PBEsol predicts that In6AlP5Sb2 (R3m) (under biaxial strain of -2.4% in the (0001) plane) has an elastic strain energy of 12.19 meV/atom and a mean biaxial stress (tension positive) of -3.008 GPa.
mTASK predicts that ScNi3Ga2 (P6_3/mmc) (-2% axial strain in the [0001] direction) has a theoretical bandgap of 0.00 eV.